reaction SiH2Cl2* → SiHCl2* + H* on Si-terminated IrSi(011) (axes b < a < c) precovered with 2.5 CH2CHCH2 per nm², slab area 1.57 × 10⁻¹⁴ cm² per cell by optB88-vdW//rev-vdW-DF2 (remark: not checked against measurements) -> reaction energy relative to isolated adsorbed species, without coadsorbate interactions -1.24 eV